Calculated properties

LuPt$_{2}$BeSi (lutetium platinum beryllium silicide) in P4/nmm / r2SCAN / mean atomic volume 15.7 Å3/atom